DFT-r2SCAN predicts that Al3In2N2Sb3 (Cm, No. 8) has a crystallographic density D_x of 5.183 g/cm^3, a mean nearest-neighbour distance of 2.176 angstrom, a unit-cell parameter a of 13.23 angstrom, a lattice parameter b of 4.048 angstrom, a c lattice constant of 9.707 angstrom and a β (conventional cell) of 119.8 °. PBEsol0 gives Ga5AlP2Sb4 (C2, No. 5) a theoretical energy gap of 1.8 eV. DFT-PBEsol predicts that Sr6Al2O (Fm-3m, No. 225) (remark: without LO-TO splitting) has a highest phonon wavenumber at q = 0 (without LO–TO splitting) of 266 cm^-1. TM predicts that La6Al2O (Fm-3m, No. 225) has a D(E) averaged from about 0.2 eV below to about 0.2 eV above E_F of 0.952 states/eV per atom. rev-vdW-DF2 predicts that SiCl3 (R-3) (+1.5% shear strain between [1-100] and [11-20]) has a theoretical energy gap of 5.0 eV. BLYP predicts that indium gallium zinc oxide (InGaZnO4) (R3m, No. 160) (+3% biaxial strain in the (11-20) plane) has a conduction-band effective mass of 0.14 m0. In the lab, unstrained InGaZnO4 (amorphous) shows an electron mass of 0.34 m_e. HSE06+D3 predicts that ScSiSe3 (P-31m, No. 162) (on the lattice of ScSiTe3) has a bulk elastic modulus of 8 GPa. DFT-PBEsol gives Ag2CdSiSe2Te2 (Fmm2, No. 42) (+2% biaxial strain in the (001) plane) an E_strained − E_unstrained of 2.937 meV/atom and a mean biaxial stress (tension positive) of 0.857 GPa. DFT-HSE06 predicts that UPSe (P4/nmm, No. 129) has a D(E) averaged from about 0.2 eV below to about 0.2 eV above E_F of 0.287 states/eV per atom, a spin polarisation near the Fermi level of 59.58 % and a max. atomic spin moment m_s of 2.362 Bohr magnetons. In the lab, UPSe (P4/nmm) shows an ordered moment of 1.4 μB (ZrSiS type, for U). PBEsol+SOC gives Co3CuAl4 (Pmmm, No. 47) a D(E) averaged from about 0.2 eV below to about 0.2 eV above E_F of 0.572 states/eV per atom, a max. atomic spin moment m_s of 0.324 Bohr magnetons and a max. abs. orbital moment on a single atom of 0.017 Bohr magnetons. PET-OMat-S (machine-learned potential) predicts that Co5RuAl6 (Cmmm) has a bulk elastic modulus of 181 GPa. DFT-HSE06 predicts that Cu2B2S3Se (Pc) (+1.5% uniaxial strain along [100]) has a theoretical energy gap of 2.6 eV.